DFT results

Compound  Space group  Case  Method  Remark  Result
bare ruthenium(0001)  -  inhibitor layer of trimethoxy(propyl)silane (bound by Si(nPr)(OMe)3 → SiC6H15O3* + ½ H2), 1.57 nm² periodic slab, molecular surface concentration 0.6 nm⁻²  r2SCAN+rVV10  -  workfunction 3.87 eV
gaseous Bi(OH)2⁺  -  singlet, cation of: dihydroxobismuth  ωB97X-D3(BJ)  -  Bi partial atomic charge (Hirshfeld) 1.15 e; algebraically smallest sum of Hirshfeld atomic charges over one hydroxo ligand -0.08 e; most positive Hirshfeld (stockholder) charge on a coordinated OH group -0.06 e
β-Si₃N₄(0001) with surface densities of 6.0 nm⁻² for NH₂ and 6.0 nm⁻² for NH  -  gain peak (mostly the antisymmetric deformation of CH3 bonded to Si) in the infrared difference spectrum (after less before, reacting groups only, field normal to the surface, 20 cm-1 line width) of the step N-H* + SiMe3Cl → N-SiMe3* + HCl, cell area 1.5 nm²  r2SCAN+rVV10  not checked against measurements; the product may have lower forms  IR intensity gained per cell (single-line equivalent at equal height) 4.6 km/mol
Cu  #225  solute element Ru at the (100)-oriented free surface, non-reconstructed (9 1̄ 1) slab, steps ∥ [011], 11.4 Å terraces, 7.6 Å of step per Ru atom, E = 0 for Ru occupying a first-layer Cu lattice site at the terrace center  r2SCAN+rVV10 on rescaled PBEsol geometries  not checked against measurements; a single point with large forces left, so relaxing it would change the energy; relaxed with another moment than this method's  site energy for substitution of a step-edge Cu atom 0.12 eV; E_site (solute replacing top-layer Cu at the step foot) -0.33 eV; site energy as a step-attached adatom (extra Cu atom referenced to the bulk) 0.60 eV; relative energy of the adatom-on-terrace configuration (additional Cu atom taken at the bulk energy per atom) 1.22 eV
reaction Ni(PF₃)₄(g) + 2/3 Si₃H₈(g) → NiSi₂(s) + 4 PF₃(g) + 8/3 H₂(g)  -  -  optB88-vdW//rev-vdW-DF2  this method missed its lab check, putting depositions too far uphill  ΔE_rxn (electronic) 0.65 eV; Gibbs reaction energy at 200 °C, all gases at 1 bar each -2.83 eV; Gibbs reaction energy at 300 °C, all gases at 1 bar each -3.48 eV; Gibbs reaction energy at 400 °C, all gases at 1 bar each -4.12 eV
amorphous indium gallium zinc oxide with an atomic ratio of In:Ga:Zn = 3:1:2  -  In atom (bonded to 5 O; 3.38 Å from the defect) at an O vacancy holding one H (charge -1; as H on metal; the missing O was bonded to 4 In; nearest metals In at 1.9 Å, In at 2.0 Å, In at 2.3 Å, In at 2.3 Å and Ga at 3.5 Å)  r2SCAN  not checked against measurements; a learned potential made the glass; metals trap two of the electrons, and in HSE06 such forms are almost never as stable as charge +1; without the cell's charged background, about 0.2 eV higher per unit of positive charge; with the core hole its sign may differ  initial-state contribution to the In 1s binding energy shift from the average over In atoms in the defect-free film 0.08 eV; initial-state chemical shift of the In 1s XPS binding energy from the same atom's defect-free value -0.12 eV
amorphous indium gallium zinc oxide with an atomic ratio of In:Ga:Zn = 2:2:1  -  O atom (neighbours In at 2.12 Å (which has 5 O), In at 2.15 Å (5 O), In at 2.27 Å (6 O), In at 2.40 Å (5 O); 2.55 Å from the defect) at interstitial H (charge -1; as H on metal; nearest metals In at 1.9 Å, In at 2.0 Å, In at 2.8 Å, In at 3.1 Å and In at 3.4 Å)  r2SCAN  not checked against measurements; a learned potential made the glass; usually not the lowest form at this charge; without the cell's charged background, about 0.2 eV higher per unit of positive charge; with the core hole its sign may differ  initial-state contribution to the O 1s binding energy shift from the average over O atoms in the defect-free film -0.53 eV; initial-state chemical shift of the O 1s XPS binding energy from the same atom's defect-free value -0.50 eV
Ruddlesden-Popper Sr₂TiO₄ with 1 Ti replaced by Zr per 4 formula units  -  P4/m, zero stress, ideal RP cell axes, a ≤ b  PBEsol  not checked against measurements  cell parameter a 3.910 Å; unit-cell dimension b 3.910 Å; length of lattice vector c 12.654 Å; V_cell/Z 96.72 Å3; mean angle subtended at a shared anion by adjacent octahedral cations 170.7 deg
system of two uncharged Rh atoms in free space  -  unrestricted formalism, lowest electronic state obtained  scalar-relativistic r2SCAN  -  2M_S at R = 0.9 Å 2; 2M_S at R = 1 Å 2; 2M_S at R = 1.1 Å 2; 2M_S at R = 1.2 Å 2; 2M_S at R = 1.3 Å 2; 2M_S at R = 1.4 Å 2
reaction Al(C2H5)3* → Al(C2H5)2* + C2H5* on Al/Ni-terminated NiAl(110) precovered with 4.3 CO per nm²  -  surface cell area 0.94 nm²  RPBE//rev-vdW-DF2  -  ETS relative to the gas-phase reactant 0.91 eV; ETS(covered) − ETS(clean), both relative to the gas phase 0.48 eV
a-Ga₂O₃  -  Ga atom (bonded to 5 O at 1.78 to 2.06 Å), pristine, quenched model 2  HSE06 on r2SCAN geometries  such values missed their lab check; a learned potential made the glass  ⁷¹Ga QCC (C_Q) -12.9 MHz
bare cobalt(0001)  -  reaction Ru(tmm)(CO)3 → C7H5O3Ru* + H* (by C-H scission; Ru(tmm)(CO)3 = tricarbonyl(trimethylenemethane)ruthenium) at a full inhibitor layer of ethanol (bound by EtOH → C2H5O* + ½ H2; 5.4 per nm²), less one molecule per cell,, at a gas pressure of 10 Pa, in a 1.47 nm² simulation cell  transition-state theory on r2SCAN+rVV10  not checked against measurements; from a constrained structure, not a true saddle; the inhibitors move aside, over an unknown barrier; the reference layer relaxed to a lower form; the top may be a constrained point on the way into the layer; with estimated vibrations  Arrhenius activation energy of the reaction from the adsorbed state at 250 °C 0.94 eV; log10 of the prefactor of the reaction from the adsorbed state in s⁻¹ at 250 °C 11.7; log10 of the rate constant from the adsorbed state in s⁻¹ at 250 °C 2.7; base-10 logarithm of the reverse rate coefficient in s⁻¹ at 250 °C 9.0; log10 of the reaction probability per surface collision at 250 °C -11.0
MoOI₃* dissociation to MoOI₂* + I* at the (321) surface of molybdenum  -  -  harmonic transition-state theory on RPBE//rev-vdW-DF2  a bond is so stretched that an adsorbate may be little more than its pieces; the barrier may be too low, as DFT didn't follow the whole path  log10 of the reverse reaction rate per site in s⁻¹ at unit coverages and 300 °C 2.5
gas-phase ion-pair formation e⁻ + NbEtCl4 → NbEtCl3⁺ + Cl⁻ + e⁻  -  -  ωB97M-V//ωB97X-D3(BJ)  not checked against measurements  thermochemical threshold Eth(0 K) 6.83 eV
gas-phase reaction AlMe2Cl(SMe2) → AlMe2Cl + Me2S  -  -  a collision-limit estimate on ωB97M(2)//PBE0-D3(BJ)  not checked against measurements  upper-limit estimate of log10(k∞ / s⁻¹) at T = 200 °C 9.0; upper-limit estimate of log10(k∞ / s⁻¹) at T = 300 °C 10.7; upper-limit estimate of log10(k∞ / s⁻¹) at T = 400 °C 11.8
Si(100)-(2×1) with every dimer capped by one OH and one H, the OH groups aligned on one side of the row  -  Hf atom (in C9H24HfN3; bonded to 3 N, and to O of the surface) of the adsorbed product of the step O-H* + Hf(NEtMe)4 → O-Hf(NEtMe)3* + HNEtMe, surface concentration Γ = 0.85 nm⁻²  r2SCAN on r2SCAN+rVV10 geometries  the product may have lower forms  ground-state q_Bader(Hf) 2.38 e
amorphous indium gallium zinc oxide with an atomic ratio of In:Ga:Zn = 10:1:1  -  In atom (bonded to 4 O; to 5 O without the defect; 2.05 Å from the defect) at an O vacancy (charge 0; the missing O was bonded to 3 In; nearest metals In at 1.7 Å, In at 2.1 Å, In at 2.1 Å, In at 3.1 Å and In at 3.6 Å)  HSE06 on r2SCAN geometries  such values missed their lab check, which had only other elements; a learned potential made the glass  ¹¹⁵In quadrupolar coupling constant C_Q 251 MHz
the reaction SiH3CH3* → CH3* + SiH3* on Si-terminated IrSi(011) (axes b < a < c) precovered with 3.2 (Cp) per nm²  -  1.57 nm² cell  harmonic transition-state theory on r2SCAN+rVV10//rev-vdW-DF2  the same calculation in rev-vdW-DF2 missed its lab check on clean surfaces' barriers; only an estimate, as no saddle converged  decadic logarithm of the forward rate coefficient in s⁻¹ at 200 °C -6.5; decadic logarithm of the forward rate coefficient in s⁻¹ at 300 °C -3.4; decadic logarithm of the forward rate coefficient in s⁻¹ at 400 °C -1.3; log10 of the reverse reaction rate per site in s⁻¹ at unit coverages and 300 °C -14.5; log10 of the reactive sticking coefficient at 300 °C, neglecting site blocking by the layer -16.1
gas-phase reaction Zn(OtBu)2 + NH3 → Zn(NH2)(OtBu) + tBuOH  -  -  r2SCAN-D4//PBE0-D3(BJ)  not checked against measurements; the saddle lies below the separated products; the reactants first form a complex; the barrier from the reactants' complex may be much higher  single-step enthalpy of the transition state relative to separated reactants at 298 K -9.5 kJ mol⁻¹
gas-phase dissociative electron attachment e⁻ + AlMe2(PH3) → AlMe(PH3) + CH3⁻  -  -  CCSD(T)//ωB97X-D3(BJ)  not checked against measurements  thermochemical threshold Eth(0 K) 2.07 eV
the gas-phase dissociative ionization e⁻ + AlF(OH) → AlF + OH⁺ + 2 e⁻  -  -  CCSD(T)//ωB97X-D3(BJ)  not checked against measurements  thermochemical threshold Eth(0 K) 16.22 eV
gas-phase ion-pair dissociation e⁻ + SiF(NH₂) → Si(NH₂)⁺ + F⁻ + e⁻  -  -  B2GP-PLYP-D3(BJ)//ωB97X-D3(BJ)  not checked against measurements  thermochemical threshold Eth(0 K) 9.71 eV
gas-phase reaction Fe(acac)2 → Fe(acac) + acac  -  acac: acetylacetonato  a collision-limit estimate on r2SCAN-D4//PBE0-D3(BJ)  not checked against measurements; a ground state's spin is unsure  upper-limit estimate of log10(k∞ / s⁻¹) at T = 200 °C -33.4; upper-limit estimate of log10(k∞ / s⁻¹) at T = 300 °C -24.0; upper-limit estimate of log10(k∞ / s⁻¹) at T = 400 °C -17.3
a-Al₂O₃ with an OH site density of 7.2 sites/nm²  -  reaction Mo(CO)6 → Mo(CO)5* + CO at a full inhibitor layer of hexanethiol (bound by HexSH + OH* → C6H13S* + H2O; 4.5 per nm²), at a gas pressure of 10 Pa, in a 1.11 nm² simulation cell  transition-state theory on HSE06-D3(BJ)//r2SCAN+rVV10  not checked against measurements; from a constrained structure, not a true saddle; one patch of a glass that a learned potential made; the slab has a lower form; with estimated vibrations  log10 of the rate constant from the adsorbed state in s⁻¹ at 250 °C -39.2